Simulation summary

crystal  case  method  remark  result
C–H glass (51 at.% C and 49 at.% H, density 2.168 g/cm³)  -  r2SCAN+rVV10  a learned potential made the glass; the glass is under strong stress  harmonic lattice specific heat C_V at 500 K 1.71 J/g·K; harmonic lattice specific heat C_V at 600 K 2.01 J/g·K
amorphous Zr0.35Al0.27Ti0.21Si0.17Ox  -  r2SCAN+rVV10  a learned potential made the glass; this method failed its lab check; its conductivities tend to be low  harmonic (Allen-Feldman) thermal conductivity at 600 K 1.21 W m⁻¹ K⁻¹
Sb₀.₃₉Te₀.₆₁ glass  -  r2SCAN with HSE06's shift  a learned potential made the glass  refractive index (1550 nm) 5.141
Al₀.₅N₀.₅ glass  Mo dopant on an Al site  HSE  this method failed its lab check in oxides; a learned potential made the glass  standard deviation of the thermodynamic transition level ε(+3/+2) with respect to the VBM, over sites 0.19 eV; standard deviation of the thermodynamic transition level ε(+2/+1) with respect to the VBM, over sites 0.21 eV; standard deviation of the thermodynamic transition level ε(+1/0) with respect to the VBM, over sites 0.42 eV; standard deviation of the thermodynamic transition level ε(0/-1) with respect to the VBM, over sites 0.39 eV